Mg2Mo3O8 [P63mc], N on O's site, site 2a at 0 0 0.05, in the growth that favours it most by r2SCAN with HSE06 band edges => formation energy with Fermi level at valence band top (charge 0) 1.44 eV
MgZn4O5 [P3m1, No. 156], zinc interstitial (Zn_{i}), under the most favorable growth conditions for the defect by r2SCAN with HSE06 band edges (remark: further charges may be stable) => formation energy with Fermi level at valence band top (charge +2) -1.75 eV